Simulation summary

When MgAuZn2 (I-4m2) is calculated with r2SCAN meta-GGA, the volume is 15.9 A^3/atom. When HfNbRuCu (Pmmm) is calculated with r2SCAN meta-GGA, the mass per unit volume is 11.22 g/cc, the mean nearest-neighbor separation is 2.737 Å, the a is 3.148 Å, the lattice parameter b is 4.477 Å, the c-axis length is 4.577 Å and the avg. NN distance at the Hf site (12 neighbors) is 2.896 Å. When 2H-NbSe2 ((0001) plane strained biaxially by +4.5%) is calculated with DFT-LDA, the DOS within ~0.2 eV of EF is 1.031 states/eV per atom, the strain energy is 47.63 meV/atom and the average of the two in-plane principal stresses (tension taken as positive) is 7.741 GPa. We ran r2SCAN meta-GGA on YNi2GeP (I4mm) (at the lattice parameters of YRu2GeP) and found that its intrinsic resistivity at 300 K is 23.4 uOhm cm. We ran r2SCAN meta-GGA on LaPtAl4Ge2 (R-3m) (on the lattice of LaNiAl4Ge2) and found that its mean nearest-neighbor separation is 2.581 Å and its avg. NN distance at the Pt site (8 neighbors) is 2.503 Å. We ran r2SCAN meta-GGA on ordered Sn0.5Ge0.5O2 (Cmmm) ((001) plane strained biaxially by -1.5%) and found that its longest Ge–neighbour distance in the first coordination sphere is 1.945 Å and its out-of-plane strain normal to (001) is 1.097 %. We ran revTPSS on Cd2HgS2Te (Imm2) (+3% (010) biaxial strain, out-of-plane dimension fixed) and found that its calculated minimum direct band gap is 0.183 eV. We ran DFT (PBEsol) on Ca2Pb3O8 (C2/m) (pressurized to 15 GPa) and found that its static dielectric constant is 10.4. When GaAlTe3 (R3c) is calculated with DFT-LDA, the formation energy from the elements is -0.23 eV per atom. We ran r2SCAN+D3(BJ)-ATM on CaNb2O6 (C2/m) ((001) plane strained biaxially by -0.5%) and found that its mean high-frequency relative permittivity is 3.963 and its zero-frequency electronic refractive index (directional average) is 1.991. In experiments on CaNb2O6 (fersmite, Pbcn), the refractive index is 2.08 (at 589 nm, middle principal value, natural mineral, about 6 wt% rare-earth oxides and 2 wt% TiO2). When Ga4CO4 (Cmc21) is calculated with r2SCAN+D4, the mean high-frequency relative permittivity is 3.799 and the zero-frequency electronic refractive index (directional average) is 1.949. When PbBi2SnO6 (R3) is calculated with DFT (PBEsol) (remark: doubtful: the cell is unstable against strain in DFT), the elastic constant C11 is 140.5 GPa, the elastic constant C12 is 130.6 GPa, the elastic constant C13 is 62.34 GPa, the elastic constant C33 is 70.11 GPa and the elastic constant C44 is 23.58 GPa.